silver zinc tin oxide (Ag$_2$ZnSnO$_4$) [P2/m, #10] by HSE06 => computed smallest direct band-gap energy E$_g$,dir 1.72 eV, computed band gap including spin-orbit coupling 1.57 eV, ρ 7.09 g cm⁻³, signed distance to the hull of all other phases (positive above) 1 meV/atom
zinc aluminum tin arsenide (ZnAl$_2$SnAs$_4$) [Pmn2$_1$, #31] by r2SCAN => heat of formation -0.43 eV atom⁻¹
Co4Cr2O9 [P-3c1] by HSE06 => computed smallest direct band-gap energy E$_g$,dir 3.68 eV
Ni$_{12}$B$_3$P [Pm, #6], (101) surface plane, non-spin-polarized by PBEsol => specific surface energy 2.39 J/m²